ωB97M-V/SMD//B3LYP-D4 predicts that the aqueous cleavage of the Si-O bond of Si(CH3)2(OH)-OSiH3 (a cluster model of a low-k organosilicate) by F⁻ with NH4⁺ (3 further explicit waters, etchant at 1 mol/L, its parts already together, associative path) (remark: this method missed its lab check) has a gas-phase electronic contribution to ΔG‡ at 25 °C of -46.0 kJ mol⁻¹, a continuum solvation term of the activation Gibbs energy ΔG‡ at 25 °C of 48.7 kJ mol⁻¹, a vibrational zero-point term in the activation Gibbs energy at T = 25 °C of 12.2 kJ mol⁻¹, a ΔH‡_thermal (25 °C, excl. ZPE) of -2.9 kJ mol⁻¹ and a −TΔS contribution to ΔG‡ at 25 °C of 61.3 kJ mol⁻¹.

ωB97M-V/SMD//B3LYP-D4 gives H₃PO₄-induced splitting of Si(OH)F₂-OSiH₃ (SiO₂ model cluster) at its Si–O bond under aqueous conditions (microsolvated by 6 extra waters, 1 mol/L etchant, associative route) (remark: this method missed its lab check) a gas-phase electronic contribution to ΔG‡ at 25 °C of 5.3 kJ mol⁻¹, a continuum solvation term of the activation Gibbs energy ΔG‡ at 25 °C of -21.2 kJ mol⁻¹, a vibrational zero-point term in the activation Gibbs energy at T = 25 °C of 12.4 kJ mol⁻¹, a ΔH‡_thermal (25 °C, excl. ZPE) of -2.6 kJ mol⁻¹ and a −TΔS contribution to ΔG‡ at 25 °C of 63.5 kJ mol⁻¹.

ωB97M-V/SMD//B3LYP-D4 gives HCl-induced splitting of Al(NH₂)₂(NH₃)-NHAl(NH₂)₂(NH₃) (AlN model cluster) at its Al–N bond under aqueous conditions (3 extra explicit H2O, [preassociated etchant] = 1 M, direct route, no adduct) (remark: this method missed its lab check; the metal has fewer neighbors than in many solids, so may react far more easily than its film; the metal may hold too few waters; ωB97M-V's barriers on metals are below measured ones; forms with a further bridge, which can be much lower, were left out) a gas-phase electronic contribution to ΔG‡ at 25 °C of 122.2 kJ mol⁻¹, a continuum solvation term of the activation Gibbs energy ΔG‡ at 25 °C of -9.1 kJ mol⁻¹, a vibrational zero-point term in the activation Gibbs energy at T = 25 °C of -9.5 kJ mol⁻¹, a ΔH‡_thermal (25 °C, excl. ZPE) of 1.3 kJ mol⁻¹ and a −TΔS contribution to ΔG‡ at 25 °C of -3.8 kJ mol⁻¹.

ωB97M-V/SMD//B3LYP-D4 gives Ta–O bond cleavage in TaO(OH)₂-OTaO(OH)₂ (a cluster model of Ta₂O₅) by OH⁻ in aqueous solution (with 1 more explicit water and 1 M etchant, by hydrolysis) (remark: this method missed its lab check; the metal has fewer neighbors than in many solids, so may react far more easily than its film; the metal may hold too few waters; with so few waters the barrier may be far off; ωB97M-V's barriers on metals are below measured ones; forms with a further bridge, which can be much lower, were left out) a gas-phase electronic contribution to ΔG‡ at 25 °C of 52.0 kJ mol⁻¹, a continuum solvation term of the activation Gibbs energy ΔG‡ at 25 °C of -5.8 kJ mol⁻¹, a vibrational zero-point term in the activation Gibbs energy at T = 25 °C of 0.7 kJ mol⁻¹, a ΔH‡_thermal (25 °C, excl. ZPE) of -2.9 kJ mol⁻¹ and a −TΔS contribution to ΔG‡ at 25 °C of 4.1 kJ mol⁻¹.

ωB97M-V/SMD//B3LYP-D4 predicts that the attack of HF₂⁻, accompanied by NH₄⁺, that cleaves the Ge–Si bond of Ge(SiH₃)₂(OH)-SiH₃ (a molecular model of SiGe) in water (3 extra explicit H2O, [preassociated etchant] = 1 M, direct route, no adduct) (remark: this method missed its lab check; ωB97M-V's barriers for Ge and SiGe are far above those from measured etch rates) has a gas-phase electronic contribution to ΔG‡ at 25 °C of 127.4 kJ mol⁻¹, a continuum solvation term of the activation Gibbs energy ΔG‡ at 25 °C of -29.2 kJ mol⁻¹, a vibrational zero-point term in the activation Gibbs energy at T = 25 °C of 2.3 kJ mol⁻¹, a ΔH‡_thermal (25 °C, excl. ZPE) of -0.5 kJ mol⁻¹ and a −TΔS contribution to ΔG‡ at 25 °C of 54.7 kJ mol⁻¹.

ωB97M-V/SMD//B3LYP-D4 predicts that the cleavage of the Si–Si bond in the Si cluster model SiH₂(SiH₃)-SiH₃ by aqueous F⁻ (microsolvated by 6 extra waters, 1 mol/L etchant, associative route) (remark: this method missed its lab check) has a gas-phase electronic contribution to ΔG‡ at 25 °C of 12.6 kJ mol⁻¹, a continuum solvation term of the activation Gibbs energy ΔG‡ at 25 °C of 47.2 kJ mol⁻¹, a vibrational zero-point term in the activation Gibbs energy at T = 25 °C of -10.7 kJ mol⁻¹, a ΔH‡_thermal (25 °C, excl. ZPE) of 1.2 kJ mol⁻¹ and a −TΔS contribution to ΔG‡ at 25 °C of 50.1 kJ mol⁻¹.

ωB97M-V/SMD//B3LYP-D4 predicts that H₃O⁺-mediated Si–N hydrolysis in the SiN_x cluster model SiF₃-NHSi(OH)₃ in aqueous acid (microsolvated by 3 extra waters, 1 mol/L etchant, associative route) (remark: this method missed its lab check; ωB97M-V's Si-N barriers are far below those from measured etch rates) has a gas-phase electronic contribution to ΔG‡ at 25 °C of 25.3 kJ mol⁻¹, a continuum solvation term of the activation Gibbs energy ΔG‡ at 25 °C of -46.5 kJ mol⁻¹, a vibrational zero-point term in the activation Gibbs energy at T = 25 °C of 12.2 kJ mol⁻¹, a ΔH‡_thermal (25 °C, excl. ZPE) of -10.5 kJ mol⁻¹ and a −TΔS contribution to ΔG‡ at 25 °C of 77.3 kJ mol⁻¹.

ωB97M-V/SMD//B3LYP-D4 gives the aqueous cleavage of the Si-N bond of SiF3-NHSi(NH2)3 (a cluster model of silicon nitride) by acid hydrolysis with H3O⁺ (3 further explicit waters, etchant at 1 mol/L, associative path) (remark: this method missed its lab check; ωB97M-V's Si-N barriers are far below those from measured etch rates) a gas-phase electronic contribution to ΔG‡ at 25 °C of 3.2 kJ mol⁻¹, a continuum solvation term of the activation Gibbs energy ΔG‡ at 25 °C of 38.8 kJ mol⁻¹, a vibrational zero-point term in the activation Gibbs energy at T = 25 °C of -11.2 kJ mol⁻¹, a ΔH‡_thermal (25 °C, excl. ZPE) of -2.9 kJ mol⁻¹ and a −TΔS contribution to ΔG‡ at 25 °C of 5.7 kJ mol⁻¹.

ωB97M-V/SMD//B3LYP-D4 gives the attack of HF₂⁻, accompanied by NH₄⁺, that cleaves the Si–Ge bond of SiH₃-GeH₃ (a molecular model of SiGe) in water (3 extra explicit H2O, [preassociated etchant] = 1 M, associative mechanism) (remark: this method missed its lab check; rough, as its top isn't a saddle; ωB97M-V's barriers for Ge and SiGe are far above those from measured etch rates) a gas-phase electronic contribution to ΔG‡ at 25 °C of 91.3 kJ mol⁻¹, a continuum solvation term of the activation Gibbs energy ΔG‡ at 25 °C of -54.1 kJ mol⁻¹, a vibrational zero-point term in the activation Gibbs energy at T = 25 °C of 2.2 kJ mol⁻¹, a ΔH‡_thermal (25 °C, excl. ZPE) of 2.5 kJ mol⁻¹ and a −TΔS contribution to ΔG‡ at 25 °C of 39.3 kJ mol⁻¹.

ωB97M-V/SMD//B3LYP-D4 predicts that the aqueous cleavage of the Ti-N bond of Ti(NH₂)₃-NHTi(NH₂)₃ (a cluster model of a nitrogen-rich nitride of Ti) by H₃PO₄ (with 3 extra explicit water molecules and 1 M etchant, route where the new group first attaches to the metal) (remark: this method missed its lab check; the metal has fewer neighbors than in many solids, so may react far more easily than its film; the metal may hold too few waters; ωB97M-V's barriers on metals are below measured ones; forms with a further bridge, which can be much lower, were left out) has a gas-phase electronic contribution to ΔG‡ at 25 °C of -38.0 kJ mol⁻¹, a continuum solvation term of the activation Gibbs energy ΔG‡ at 25 °C of 99.6 kJ mol⁻¹, a ΔH‡_thermal (25 °C, excl. ZPE) of -1.1 kJ mol⁻¹ and a −TΔS contribution to ΔG‡ at 25 °C of 2.4 kJ mol⁻¹.

ωB97M-V/SMD//B3LYP-D4 gives the cleavage of the Si-O bond of SiH₂(SiH₃)-OH, a cluster model of silicon, by H₂O in aqueous solution (associative mechanism, in pure water, 3 extra water molecules treated explicitly) (remark: this method missed its lab check) a gas-phase electronic contribution to ΔG‡ at 25 °C of 67.5 kJ mol⁻¹, a continuum solvation term of the activation Gibbs energy ΔG‡ at 25 °C of -22.4 kJ mol⁻¹, a vibrational zero-point term in the activation Gibbs energy at T = 25 °C of 5.4 kJ mol⁻¹, a ΔH‡_thermal (25 °C, excl. ZPE) of -3.3 kJ mol⁻¹ and a −TΔS contribution to ΔG‡ at 25 °C of 48.5 kJ mol⁻¹.

ωB97M-V/SMD//B3LYP-D4 gives Si–O bond cleavage in SiF₃-OSi(OH)₃ (a cluster model of SiO₂) by OH⁻ in aqueous solution (associative path, 1 extra explicit water, 1 M etchant) (remark: this method missed its lab check; with so few waters the barrier may be far off) a gas-phase electronic contribution to ΔG‡ at 25 °C of 96.3 kJ mol⁻¹, a continuum solvation term of the activation Gibbs energy ΔG‡ at 25 °C of -3.3 kJ mol⁻¹, a vibrational zero-point term in the activation Gibbs energy at T = 25 °C of -9.2 kJ mol⁻¹, a ΔH‡_thermal (25 °C, excl. ZPE) of -3.5 kJ mol⁻¹ and a −TΔS contribution to ΔG‡ at 25 °C of 8.3 kJ mol⁻¹.

ωB97M-V/SMD//B3LYP-D4 gives the Si-N cleavage reaction in the SiN_x wet etch by aqueous HF (model cluster Si(NH₂)₃-NH₂) (microsolvated by 4 extra waters, 1 mol/L etchant, associative route) (remark: this method missed its lab check; ωB97M-V's Si-N barriers are far below those from measured etch rates) a gas-phase electronic contribution to ΔG‡ at 25 °C of 66.4 kJ mol⁻¹, a continuum solvation term of the activation Gibbs energy ΔG‡ at 25 °C of -32.6 kJ mol⁻¹, a vibrational zero-point term in the activation Gibbs energy at T = 25 °C of -10.8 kJ mol⁻¹, a ΔH‡_thermal (25 °C, excl. ZPE) of 3.6 kJ mol⁻¹ and a −TΔS contribution to ΔG‡ at 25 °C of -8.6 kJ mol⁻¹.

ωB97M-V/SMD//B3LYP-D4 predicts that aqueous-phase scission of the silicon–oxygen bond in SiF₃-OSi(OH)₃ (a molecular model for SiO₂) by the F⁻ ion (associative path, 1 extra explicit water, 1 M etchant) (remark: this method missed its lab check; with so few waters the barrier may be far off) has a gas-phase electronic contribution to ΔG‡ at 25 °C of 57.0 kJ mol⁻¹, a continuum solvation term of the activation Gibbs energy ΔG‡ at 25 °C of 14.3 kJ mol⁻¹, a vibrational zero-point term in the activation Gibbs energy at T = 25 °C of -7.5 kJ mol⁻¹, a ΔH‡_thermal (25 °C, excl. ZPE) of -4.6 kJ mol⁻¹ and a −TΔS contribution to ΔG‡ at 25 °C of 11.2 kJ mol⁻¹.

ωB97M-V/SMD//B3LYP-D4 gives InCl₂(H₂O)–SbH₂ + H₃O⁺(aq) (In–Sb acid hydrolysis, InSb cluster model) (hydrolytic pathway, 1 M etchant, 3 added explicit waters) (remark: this method missed its lab check; the metal has fewer neighbors than in many solids, so may react far more easily than its film; the metal may hold too few waters; ωB97M-V's barriers on metals are below measured ones) a gas-phase electronic contribution to ΔG‡ at 25 °C of 3.9 kJ mol⁻¹, a continuum solvation term of the activation Gibbs energy ΔG‡ at 25 °C of 40.9 kJ mol⁻¹, a vibrational zero-point term in the activation Gibbs energy at T = 25 °C of -1.9 kJ mol⁻¹ and a ΔH‡_thermal (25 °C, excl. ZPE) of -3.1 kJ mol⁻¹.

ωB97M-V/SMD//B3LYP-D4 predicts that the aqueous oxidation of the Si-H bond of SiH-H on an edge of a ten-atom cage cut from silicon and capped with H, as on a (100) face (a cluster model of silicon) by ClO⁻ (3 extra explicit H2O, [etchant] = 1 M, multistep oxidation pathway) (remark: this method missed its lab check; only the oxidant's O transfer was searched, and its Cl transfer may be much faster) has a gas-phase electronic contribution to ΔG‡ at 25 °C of -42.3 kJ mol⁻¹, a continuum solvation term of the activation Gibbs energy ΔG‡ at 25 °C of 74.7 kJ mol⁻¹, a vibrational zero-point term in the activation Gibbs energy at T = 25 °C of 4.6 kJ mol⁻¹, a ΔH‡_thermal (25 °C, excl. ZPE) of -0.1 kJ mol⁻¹ and a −TΔS contribution to ΔG‡ at 25 °C of 57.6 kJ mol⁻¹.

ωB97M-V/SMD//B3LYP-D4 predicts that the aqueous cleavage of the Mo-N bond of MoO2(OH)-NHMoO2OH (a cluster model of the oxidised surface of a nitride of Mo) by OH⁻ (3 further explicit waters, etchant at 1 mol/L, hydrolysis) (remark: this method missed its lab check; the metal has fewer neighbors than in many solids, so may react far more easily than its film; the metal may hold too few waters; ωB97M-V's barriers on metals are below measured ones; forms with a further bridge, which can be much lower, were left out) has a gas-phase electronic contribution to ΔG‡ at 25 °C of 15.9 kJ mol⁻¹, a continuum solvation term of the activation Gibbs energy ΔG‡ at 25 °C of 4.4 kJ mol⁻¹, a vibrational zero-point term in the activation Gibbs energy at T = 25 °C of -14.0 kJ mol⁻¹, a ΔH‡_thermal (25 °C, excl. ZPE) of 2.1 kJ mol⁻¹ and a −TΔS contribution to ΔG‡ at 25 °C of -5.2 kJ mol⁻¹.

ωB97M-V/SMD//B3LYP-D4 predicts that the aqueous cleavage of the Si-O bond of Si(OH)2-O in the ring Si(OH)2O(SiH2O) (a cluster model of strained SiO2) by HF2⁻ with NH4⁺ (3 extra explicit H2O, [preassociated etchant] = 1 M, associative mechanism) (remark: this method missed its lab check) has a gas-phase electronic contribution to ΔG‡ at 25 °C of -2.9 kJ mol⁻¹, a continuum solvation term of the activation Gibbs energy ΔG‡ at 25 °C of -36.2 kJ mol⁻¹, a vibrational zero-point term in the activation Gibbs energy at T = 25 °C of 8.2 kJ mol⁻¹, a ΔH‡_thermal (25 °C, excl. ZPE) of -1.8 kJ mol⁻¹ and a −TΔS contribution to ΔG‡ at 25 °C of 55.7 kJ mol⁻¹.

ωB97M-V/SMD//B3LYP-D4 predicts that the aqueous cleavage of the Si-O bond of SiF3-OSiH3 (a cluster model of SiO2) by acid hydrolysis with H3O⁺ (no further explicit waters, etchant at 1 mol/L, associative path) (remark: this method missed its lab check; with so few waters the barrier may be far off) has a gas-phase electronic contribution to ΔG‡ at 25 °C of -72.6 kJ mol⁻¹, a continuum solvation term of the activation Gibbs energy ΔG‡ at 25 °C of 141.7 kJ mol⁻¹, a vibrational zero-point term in the activation Gibbs energy at T = 25 °C of 2.7 kJ mol⁻¹, a ΔH‡_thermal (25 °C, excl. ZPE) of -2.3 kJ mol⁻¹ and a −TΔS contribution to ΔG‡ at 25 °C of 40.3 kJ mol⁻¹.

ωB97M-V/SMD//B3LYP-D4 predicts that HCl-induced splitting of InCl₂(H₂O)-NHIn(OH)₂(H₂O) (InN model cluster) at its In–N bond under aqueous conditions (pathway with the new ligand coordinating to the metal first, 3 additional explicit waters, preformed etchant complex at 1 mol/L) (remark: this method missed its lab check; the metal has fewer neighbors than in many solids, so may react far more easily than its film; the metal may hold too few waters; ωB97M-V's barriers on metals are below measured ones; forms with a further bridge, which can be much lower, were left out) has a gas-phase electronic contribution to ΔG‡ at 25 °C of 44.0 kJ mol⁻¹, a continuum solvation term of the activation Gibbs energy ΔG‡ at 25 °C of 25.2 kJ mol⁻¹, a vibrational zero-point term in the activation Gibbs energy at T = 25 °C of -3.8 kJ mol⁻¹, a ΔH‡_thermal (25 °C, excl. ZPE) of -2.3 kJ mol⁻¹ and a −TΔS contribution to ΔG‡ at 25 °C of 3.6 kJ mol⁻¹.

ωB97M-V/SMD//B3LYP-D4 gives the aqueous cleavage of the Hf-O bond of Hf(OH)3-OHf(OH)3 (a cluster model of HfO2) by F⁻ (3 further explicit waters, etchant at 1 mol/L, a path on which the metal first binds the new group) (remark: this method missed its lab check; the metal has fewer neighbors than in many solids, so may react far more easily than its film; the metal may hold too few waters; ωB97M-V's barriers on metals are below measured ones; forms with a further bridge, which can be much lower, were left out) a gas-phase electronic contribution to ΔG‡ at 25 °C of 58.4 kJ mol⁻¹, a continuum solvation term of the activation Gibbs energy ΔG‡ at 25 °C of -5.1 kJ mol⁻¹ and a vibrational zero-point term in the activation Gibbs energy at T = 25 °C of 3.1 kJ mol⁻¹.

ωB97M-V/SMD//B3LYP-D4 gives acetolysis of the Si-N bond of the silicon nitride cluster model Si(OH)₃-N(SiH₃)₂ by acetic acid in aqueous solution (microsolvated by 3 extra waters, 1 mol/L etchant, associative route) (remark: this method missed its lab check; ωB97M-V's Si-N barriers are far below those from measured etch rates) a gas-phase electronic contribution to ΔG‡ at 25 °C of 5.2 kJ mol⁻¹, a continuum solvation term of the activation Gibbs energy ΔG‡ at 25 °C of 12.9 kJ mol⁻¹, a vibrational zero-point term in the activation Gibbs energy at T = 25 °C of 6.0 kJ mol⁻¹, a ΔH‡_thermal (25 °C, excl. ZPE) of -2.0 kJ mol⁻¹ and a −TΔS contribution to ΔG‡ at 25 °C of 58.4 kJ mol⁻¹.

ωB97M-V/SMD//B3LYP-D4 gives aqueous-phase Si–O bond cleavage by H2O, aided by H₃PO₄, in the SiO_xN_y model cluster SiF₃-OSi(NH₂)₃ (microsolvated by 3 extra waters, 1 mol/L etchant, associative route) (remark: this method missed its lab check; another of the molecules may react from a side branch more easily) a gas-phase electronic contribution to ΔG‡ at 25 °C of 27.7 kJ mol⁻¹, a continuum solvation term of the activation Gibbs energy ΔG‡ at 25 °C of 15.9 kJ mol⁻¹, a vibrational zero-point term in the activation Gibbs energy at T = 25 °C of -8.9 kJ mol⁻¹, a ΔH‡_thermal (25 °C, excl. ZPE) of -5.7 kJ mol⁻¹ and a −TΔS contribution to ΔG‡ at 25 °C of 12.0 kJ mol⁻¹.

ωB97M-V/SMD//B3LYP-D4 predicts that Si(CH₃)(OH)₂–OSiH₃ + HF₂⁻(aq) (Si–O cleavage, low-k SiCOH cluster model) (associative path, 1 extra explicit water, 1 M etchant) (remark: this method missed its lab check; with so few waters the barrier may be far off) has a gas-phase electronic contribution to ΔG‡ at 25 °C of -83.5 kJ mol⁻¹, a continuum solvation term of the activation Gibbs energy ΔG‡ at 25 °C of 77.6 kJ mol⁻¹, a vibrational zero-point term in the activation Gibbs energy at T = 25 °C of 11.0 kJ mol⁻¹, a ΔH‡_thermal (25 °C, excl. ZPE) of -1.2 kJ mol⁻¹ and a −TΔS contribution to ΔG‡ at 25 °C of 48.7 kJ mol⁻¹.

ωB97M-V/SMD//B3LYP-D4 gives HF-induced splitting of Ti(OH)₃-OTi(OH)₃ (TiO₂ model cluster) at its Ti–O bond under aqueous conditions (with 3 extra explicit water molecules and 1 M etchant, route where the new group first attaches to the metal) (remark: this method missed its lab check; the metal has fewer neighbors than in many solids, so may react far more easily than its film; the metal may hold too few waters; ωB97M-V's barriers on metals are below measured ones; forms with a further bridge, which can be much lower, were left out) a gas-phase electronic contribution to ΔG‡ at 25 °C of 117.1 kJ mol⁻¹, a continuum solvation term of the activation Gibbs energy ΔG‡ at 25 °C of -77.5 kJ mol⁻¹, a vibrational zero-point term in the activation Gibbs energy at T = 25 °C of 3.9 kJ mol⁻¹, a ΔH‡_thermal (25 °C, excl. ZPE) of -1.2 kJ mol⁻¹ and a −TΔS contribution to ΔG‡ at 25 °C of 2.2 kJ mol⁻¹.

ωB97M-V/SMD//B3LYP-D4 gives the Ge(OH)₃-GeH₃/H2O etch reaction (germanium cluster model, Ge-Ge bond breaking, H₃PO₄-assisted, aqueous) (microsolvated by 3 extra waters, 1 mol/L etchant, associative route) (remark: this method missed its lab check; ωB97M-V's barriers for Ge and SiGe are far above those from measured etch rates) a gas-phase electronic contribution to ΔG‡ at 25 °C of 57.1 kJ mol⁻¹, a continuum solvation term of the activation Gibbs energy ΔG‡ at 25 °C of 42.3 kJ mol⁻¹, a vibrational zero-point term in the activation Gibbs energy at T = 25 °C of 1.1 kJ mol⁻¹, a ΔH‡_thermal (25 °C, excl. ZPE) of -5.3 kJ mol⁻¹ and a −TΔS contribution to ΔG‡ at 25 °C of 66.9 kJ mol⁻¹.

ωB97M-V/SMD//B3LYP-D4 gives In(OH)₂(H₂O)–PH₂ + H₃O⁺(aq) (In–P acid hydrolysis, InP cluster model) (hydrolytic pathway, 1 M etchant, 4 added explicit waters) (remark: this method missed its lab check; the metal has fewer neighbors than in many solids, so may react far more easily than its film; the metal may hold too few waters; ωB97M-V's barriers on metals are below measured ones) a gas-phase electronic contribution to ΔG‡ at 25 °C of 152.3 kJ mol⁻¹, a continuum solvation term of the activation Gibbs energy ΔG‡ at 25 °C of -46.5 kJ mol⁻¹, a vibrational zero-point term in the activation Gibbs energy at T = 25 °C of -13.0 kJ mol⁻¹, a ΔH‡_thermal (25 °C, excl. ZPE) of -2.5 kJ mol⁻¹ and a −TΔS contribution to ΔG‡ at 25 °C of 5.6 kJ mol⁻¹.

ωB97M-V/SMD//B3LYP-D4 gives the NH₃-assisted aqueous hydrolysis of the Si-Si bond of SiH(OH)-Si on a cage edge, in a ten-atom silicon cluster model capped with H mimicking a (100) face (adduct-free direct pathway, 1 M etchant, 3 added explicit waters) (remark: this method missed its lab check) a gas-phase electronic contribution to ΔG‡ at 25 °C of -11.7 kJ mol⁻¹, a continuum solvation term of the activation Gibbs energy ΔG‡ at 25 °C of 0.3 kJ mol⁻¹, a vibrational zero-point term in the activation Gibbs energy at T = 25 °C of 2.0 kJ mol⁻¹, a ΔH‡_thermal (25 °C, excl. ZPE) of -0.6 kJ mol⁻¹ and a −TΔS contribution to ΔG‡ at 25 °C of 57.3 kJ mol⁻¹.

ωB97M-V/SMD//B3LYP-D4 gives Si–N bond cleavage in Si(NH₂)₂(OH)-NH₂ (a silicon nitride cluster model) by OH⁻ with N(CH₃)₄⁺ in aqueous solution (3 extra explicit H2O, [preassociated etchant] = 1 M, associative mechanism) (remark: this method missed its lab check; ωB97M-V's Si-N barriers are far below those from measured etch rates) a gas-phase electronic contribution to ΔG‡ at 25 °C of -72.2 kJ mol⁻¹, a continuum solvation term of the activation Gibbs energy ΔG‡ at 25 °C of 64.0 kJ mol⁻¹, a vibrational zero-point term in the activation Gibbs energy at T = 25 °C of 14.6 kJ mol⁻¹, a ΔH‡_thermal (25 °C, excl. ZPE) of -3.2 kJ mol⁻¹ and a −TΔS contribution to ΔG‡ at 25 °C of 57.7 kJ mol⁻¹.

ωB97M-V/SMD//B3LYP-D4 predicts that the aqueous cleavage of the Zr-N bond of Zr(OH)3-NHZr(OH)3 (a cluster model of the oxidised surface of a nitride of Zr) by H3PO4 (3 further explicit waters, etchant at 1 mol/L, a path on which the metal first binds the new group) (remark: this method missed its lab check; the metal has fewer neighbors than in many solids, so may react far more easily than its film; the metal may hold too few waters; ωB97M-V's barriers on metals are below measured ones; forms with a further bridge, which can be much lower, were left out) has a gas-phase electronic contribution to ΔG‡ at 25 °C of 53.1 kJ mol⁻¹, a continuum solvation term of the activation Gibbs energy ΔG‡ at 25 °C of 8.7 kJ mol⁻¹, a vibrational zero-point term in the activation Gibbs energy at T = 25 °C of 0.1 kJ mol⁻¹, a ΔH‡_thermal (25 °C, excl. ZPE) of -0.9 kJ mol⁻¹ and a −TΔS contribution to ΔG‡ at 25 °C of 1.9 kJ mol⁻¹.

ωB97M-V/SMD//B3LYP-D4 gives the reaction in which H₂O₂ oxidizes the Si-Si bond of the silicon model cluster Si(SiH₃)F₂-SiH₃ in water (6 extra explicit H2O, [etchant] = 1 M, multistep oxidation pathway) (remark: this method missed its lab check) a gas-phase electronic contribution to ΔG‡ at 25 °C of 28.3 kJ mol⁻¹, a continuum solvation term of the activation Gibbs energy ΔG‡ at 25 °C of -21.5 kJ mol⁻¹, a vibrational zero-point term in the activation Gibbs energy at T = 25 °C of 0.8 kJ mol⁻¹, a ΔH‡_thermal (25 °C, excl. ZPE) of -1.8 kJ mol⁻¹ and a −TΔS contribution to ΔG‡ at 25 °C of 58.4 kJ mol⁻¹.

ωB97M-V/SMD//B3LYP-D4 gives the aqueous cleavage of the Si-N bond of Si(NH2)3-NH2 (a cluster model of silicon nitride) by H3PO4 (1 further explicit water, etchant at 1 mol/L, associative path) (remark: this method missed its lab check; ωB97M-V's Si-N barriers are far below those from measured etch rates) a gas-phase electronic contribution to ΔG‡ at 25 °C of -17.5 kJ mol⁻¹, a continuum solvation term of the activation Gibbs energy ΔG‡ at 25 °C of 80.2 kJ mol⁻¹, a vibrational zero-point term in the activation Gibbs energy at T = 25 °C of -17.8 kJ mol⁻¹, a ΔH‡_thermal (25 °C, excl. ZPE) of 5.9 kJ mol⁻¹ and a −TΔS contribution to ΔG‡ at 25 °C of -13.1 kJ mol⁻¹.